First-principles data

We ran HSE06 hybrid DFT on AuRb (Fm-3m) (cell parameters taken from CsAu) and found that its mean NN distance is 3.721 angstrom and its mean distance d_avg of the 6 nearest atoms from the Rb site is 3.721 angstrom.

When In3Zr6C2As (Cm) is calculated with r2SCAN meta-GGA, the avg. distance from As to its 6 NNs is 2.558 angstrom and the avg. distance from C to its 6 NNs is 2.333 angstrom.

When PtTiS3Se (P3m1) is calculated with r2SCAN+D3(BJ), the wavenumber of the lowest-lying optical phonon at the Brillouin zone centre (negative if imaginary) is 21.47 1/cm.

We ran vdW-DF3-opt1 on ZnHg2PbTe4 (R3m) (remark: doubtful: it includes the strain energy of another functional's geometry) and found that its formation energy is -0.12 eV per atom.

When Ir2NiCr3Zr6 (Cmmm) is calculated with SevenNet-0 (machine-learned potential), the average volume per atom is 17.2 Å³/atom.

We ran PBEsol+D3 on Na3SeF (Pm-3m) and found that its formation energy is -1.83 eV per atom.

We ran evGW@r2SCAN on ZnS (P3m1) (+2.4% (0001) biaxial strain) and found that its calculated lowest direct band-gap energy E_dir is 3.705 eV. Measurements on unstrained ZnS (zinc blende, F-43m) find a band gap of 3.7 eV.

We ran r2SCAN meta-GGA on B3 BeTe (uniaxial strain ∥ [001]: -1.5%) and found that its average volume per atom is 22.5 Å³/atom.

When Mg4K2Cs2SbP3 (I4mm) is calculated with PET-OMat-S (machine-learned potential), the bulk modulus B0 is 21 GPa.

When Zn4CuPtLa2 (Amm2) is calculated with DFT (PBEsol), the bulk modulus B0 is 85 GPa.

When SnSi7 (Amm2) (uniaxial strain ∥ [001]: +0.75%) is calculated with B3PW91, the calculated lowest direct band-gap energy E_dir is 1.447 eV.

When ZnCoSr2O2Se2 (P3m1) (uniaxial strain ∥ [11-20]: -0.5%) is calculated with HSE06 hybrid DFT (remark: not the ground state), the wavenumber of the lowest-lying optical phonon at the Brillouin zone centre (negative if imaginary) is 53.51 1/cm.

When SnCaBaSb2 (Cmc2_1) is calculated with DFT (PBEsol) (remark: without LO-TO splitting), the highest optical phonon frequency at Γ is 207 1/cm.

We ran r2SCAN meta-GGA on Mo5Sn (Cmmm) and found that its average volume per atom is 16.3 Å³/atom.

We ran r2SCAN+D3(BJ) on SnSrRb2S4 (I-42m) (remark: without LO-TO splitting) and found that its highest optical phonon frequency at Γ is 331 1/cm.

We ran SCAN+rVV10 on AlTa4Ge (I422) and found that its formation energy is -0.27 eV per atom.